Calculations on GaN (wurtzite), Er content 41.7% of cation sites (stress-free, one quasi-random Ga28Er20N48 cell) with DFT-LDA (remark: not checked against measurements) yield an a of 3.405 Å and a lattice constant c of 5.261 Å.
With scalar-relativistic ωB97M-V, we obtain for a pair of neutral Tc and Ta atoms in vacuum (lowest electronic state found, relative to the separate atoms) (remark: not checked against measurements; lacks spin-orbit coupling, which matters here) an interaction energy at a separation of 1.1 Å of 124.1 eV, an interaction energy at a separation of 1.2 Å of 72.23 eV, an interaction energy at a separation of 1.3 Å of 40.60 eV, an interaction energy at a separation of 1.4 Å of 21.27 eV, an interaction energy at a separation of 1.5 Å of 9.624 eV and an interaction energy at a separation of 1.6 Å of 2.826 eV.
Calculations on gaseous Zn(acac)2(py) (acac: acetylacetonato, py: pyridine) with PBE0-D3(BJ) yield a molecular dipole moment of 3.93 D, a HOMO level of -6.06 eV, a computed E_LUMO − E_HOMO of 4.53 eV, an E_ZPVE of 830.3 kJ mol⁻¹, an entropy at 298 K and standard pressure of 683 J/(mol K) and an ω of the strongest IR band (harmonic) of 1661 cm-1.
With ωB97M-V without VV10//ωB97X-D3(BJ), we obtain for gaseous BBr3(py) (name: tribromo(pyridine)boron) an electric dipole moment of 8.69 D.